DFT results

Within rev-vdW-DF2, the reaction SiBrCl* → SiCl* + Br* on Si-terminated hexagonal MoSi2(10-11) (remark: this method missed its lab check; the surface itself rearranges) is found to have a forward activation barrier from the adsorbed reactant of 0.33 eV.

CH$_{3}$CO* → CH$_{3}$C* + O* on Co/Si-terminated CoSi$_{2}$(110) was studied in r2SCAN+rVV10//rev-vdW-DF2 (remark: the same calculation in rev-vdW-DF2 missed its lab check), where its forward activation barrier from the adsorbed reactant equals 0.64 eV.

the reaction Ti(N(CH3)2)4* → Ti(CH3NCH2)(N(CH3)2)3* + H* on Si-terminated C54-TiSi2(111) precovered with 8.8 Si per nm² (1.82 nm² surface supercell) was studied in rev-vdW-DF2 (remark: this method missed its lab check on clean surfaces' barriers; the barrier may be far too high, as the path may not begin at the reactant's lowest pose; the search may have missed a lower arrangement of the layer), where its forward activation barrier from the adsorbed reactant equals 1.23 eV and its transition-state energy relative to the gas-phase reactant equals -0.45 eV.

the reaction WF3* → WF2* + F* on Si-terminated tetragonal WSi2(112) was studied in RPBE//rev-vdW-DF2 (remark: further bonds break past the saddle), where its forward activation barrier from the adsorbed reactant equals 0.00 eV.

the reaction MoHCp(CO)* → MoCp(CO)* + H* on Mo(110) was studied in r2SCAN+rVV10//rev-vdW-DF2 (remark: the same calculation in rev-vdW-DF2 missed its lab check), where its forward activation barrier from the adsorbed reactant equals 0.41 eV.

decomposition of surface-bound Ru(cyclo-CH$_{2}$CHCHCHCHCH)(C$_{6}$H$_{6}$) to adsorbed Ru(C$_{6}$H$_{6}$) and adsorbed cyclo-CH$_{2}$CHCHCHCHCH on ruthenium (10$\bar{1}$5) was studied in RPBE//rev-vdW-DF2, where its forward activation barrier from the adsorbed reactant equals 0.25 eV.

Within RPBE//rev-vdW-DF2, the reaction CH2* → CH* + H* on Ir(111) precovered with 5.8 I per nm² (1.03 nm² cell) (remark: an adsorbed state may be short-lived; the saddle is mainly another motion than the bond's breaking) is found to have a forward activation barrier from the adsorbed reactant of 0.13 eV.

Within r2SCAN+rVV10//rev-vdW-DF2, the reaction NHN* → NH* + N* on Hf/N-terminated HfN(100) (remark: the same calculation in rev-vdW-DF2 missed its lab check; the program warned about an electronic state; only an estimate, as no saddle converged) is found to have a forward activation barrier from the adsorbed reactant of 1.09 eV.

the reaction Ta(CH3NCH2)(N(CH3)2)* → Ta(N(CH3)2)* + CH3NCH2* on Si-terminated TaSi2(10-12) was studied in optB88-vdW//rev-vdW-DF2 (remark: the same calculation in rev-vdW-DF2 missed its lab check; the saddle has no imaginary mode on a rigid slab; the barrier may be too low, as DFT didn't follow the whole path), where its forward activation barrier from the adsorbed reactant equals 1.22 eV.

Within optB88-vdW//rev-vdW-DF2, the H-transfer step from adsorbed SiH$_{3}$Br to the W(110) surface, SiH$_{3}$Br* → SiH$_{2}$Br* + H* (remark: the same calculation in rev-vdW-DF2 missed its lab check; it probably has a faster way to split) is found to have a forward activation barrier from the adsorbed reactant of 0.02 eV and a transition-state energy relative to the gas-phase reactant of -2.54 eV.

Within r2SCAN+rVV10//rev-vdW-DF2, the elementary step CCC* → C2* + C* on RuAl(100) with Al termination (remark: the same calculation in rev-vdW-DF2 missed its lab check) is found to have a forward activation barrier from the adsorbed reactant of 1.28 eV.

Within rev-vdW-DF2, the reaction Ni(iPr-amd)2* → Ni(iPr-amd)* + iPr-amd* on Si-terminated NiSi2(111) (iPr-amd: N,N'-diisopropylacetamidinate) (remark: this method missed its lab check; the path may rise further; only an estimate, as no saddle converged) is found to have a forward activation barrier from the adsorbed reactant of 1.77 eV and a transition-state energy relative to the gas-phase reactant of -1.37 eV.

Within r2SCAN+rVV10//rev-vdW-DF2, SiF$_{2}$I$_{2}$* → SiF$_{2}$I* + I* on Ni/Si-terminated NiSi(111) (remark: the same calculation in rev-vdW-DF2 missed its lab check) is found to have a forward activation barrier from the adsorbed reactant of 0.31 eV and a transition-state energy relative to the gas-phase reactant of -0.32 eV.

Within optB88-vdW//rev-vdW-DF2, the reaction N(CH3)3* → CH3N(CH2)CH3* + H* on Ni(111) (remark: the same calculation in rev-vdW-DF2 missed its lab check) is found to have a forward activation barrier from the adsorbed reactant of 0.92 eV and a transition-state energy relative to the gas-phase reactant of -0.29 eV.

Co(CO)$_{4}$* dissociation into Co(CO)$_{3}$* and CO* on Co(0001) was studied in optB88-vdW//rev-vdW-DF2 (remark: the same calculation in rev-vdW-DF2 missed its lab check; a ligand is bound by another atom than usual; it probably has a faster way to split; further bonds break past the saddle), where its forward activation barrier from the adsorbed reactant equals 0.21 eV.

Within r2SCAN+rVV10//rev-vdW-DF2, the dissociation of adsorbed Mo(NH$_{2}$)Br$_{3}$ into adsorbed Mo(NH)Br$_{3}$ and H on Mo/N-terminated β-Mo$_{2}$N(001) (remark: the same calculation in rev-vdW-DF2 missed its lab check; may include the slab's own magnetism) is found to have a forward activation barrier from the adsorbed reactant of 1.64 eV.

Within optB88-vdW//rev-vdW-DF2, the reaction NH* → H* + N* on Sc/Si-terminated ScSi(010) (axes c < a < b) (remark: the same calculation in rev-vdW-DF2 missed its lab check; the program warned about an electronic state) is found to have a forward activation barrier from the adsorbed reactant of 1.29 eV.

the formation of Ta(HBr)NBr$_{4}$* from Ta(NH)Br$_{5}$* on the N-terminated (10$\bar{1}$1) facet of ε-phase TaN was studied in rev-vdW-DF2 (remark: this method missed its lab check; only an estimate, as no saddle converged), where its forward activation barrier from the adsorbed reactant equals 1.16 eV.

Within optB88-vdW//rev-vdW-DF2, the dissociation AlI* → Al* + I* on Al/Co-terminated CoAl(110) (remark: the same calculation in rev-vdW-DF2 missed its lab check; an earlier saddle may be higher) is found to have a forward activation barrier from the adsorbed reactant of 0.44 eV and a transition-state energy relative to the gas-phase reactant of -2.57 eV.

scission of CH$_{2}$N* into HCN* and H* on the (011) face of IrSi terminated by Si (axes b < a < c) was studied in RPBE//rev-vdW-DF2, where its forward activation barrier from the adsorbed reactant equals 1.43 eV.

Within optB88-vdW//rev-vdW-DF2, the reaction Zn(C2H5)(acac)* → Zn(acac)* + C2H5* on Cu(111) (acac: acetylacetonate) (remark: the same calculation in rev-vdW-DF2 missed its lab check) is found to have a forward activation barrier from the adsorbed reactant of 0.32 eV and a transition-state energy relative to the gas-phase reactant of -1.04 eV.

the elementary step NH$_{3}$* → NH$_{2}$* + H* on Cl-covered Rh(111) with 7.0 preadsorbed Cl atoms per nm² (1.01 nm² surface supercell) was studied in RPBE//rev-vdW-DF2, where its forward activation barrier from the adsorbed reactant equals 2.07 eV, its reverse reaction barrier with respect to separately adsorbed products equals 0.91 eV, its transition-state energy relative to the gas-phase reactant equals 1.54 eV and its ΔΔE_TS (covered − clean, each vs. gas phase) equals 0.61 eV.

Within rev-vdW-DF2, CNH* → NH* + C* on the Ni-terminated δ-Ni$_{2}$Si(100) surface (b < a < c) (remark: this method missed its lab check) is found to have a forward activation barrier from the adsorbed reactant of 1.85 eV.

Within RPBE//rev-vdW-DF2, loss of one H atom from adsorbed AlH$_{2}$Cl to the surface, forming AlHCl* and H*, on Al-terminated CuAl$_{2}$(001) (θ phase) is found to have a forward activation barrier from the adsorbed reactant of 0.24 eV and a transition-state energy relative to the gas-phase reactant of -1.06 eV.